Calculated properties

We ran r²SCAN on As solute at the Σ19 (116)/[1-10] symmetrical tilt grain boundary of bcc Mo (most stable site, solute coverage of 1 atom per 0.61 nm²) and found that its smallest As-Mo spacing around the As solute is 2.56 Å, its Bader partial charge of the As impurity atom is -1.00 e and its Voronoi cell volume of the As solute is 14.4 Å3.